First-principles data

gaseous GeF(OH)2, name: fluorodihydroxogermanium; ωB97M-V//ωB97X-D3(BJ); Ge 4s weight in the hole orbital created by vertical ionization 31 %; O 2p weight in the hole orbital created by vertical ionization 31 %; Ge 4p weight in the hole orbital created by vertical ionization 23 %; F 2p weight in the hole orbital created by vertical ionization 9 %; contribution from outside the free atoms' occupied shells to the orbital emptied by vertical ionisation 5 %; root-mean-square (RMS) radius of the orbital from which the electron is removed in vertical ionization 1.7 Å
gaseous GeF(OH), name: fluoro(hydroxo)germanium; ωB97M-V//ωB97X-D3(BJ); Ge 4s weight in the hole orbital created by vertical ionization 36 %; O 2p weight in the hole orbital created by vertical ionization 23 %; Ge 4p weight in the hole orbital created by vertical ionization 21 %; F 2p weight in the hole orbital created by vertical ionization 14 %; root-mean-square (RMS) radius of the orbital from which the electron is removed in vertical ionization 1.6 Å